Within r²SCAN, InPbTe2 (space group P4/mmm, No. 123) (on the lattice of InGeTe2) is found to have a calculated band gap of 0.00 eV. Cs2ScAgF6 (space group Fm-3m, No. 225) was studied in HSE06, where its calculated band gap equals 5.68 eV. Within r2SCAN+D3(BJ), AuSbO2 (space group R-3m) is found to have a calculated band gap of 0.00 eV. Within HSE06, W2Mo2SeTe7 (space group P3m1) (+2% uniaxial strain along [1-100]) is found to have a calculated band gap of 0.63 eV.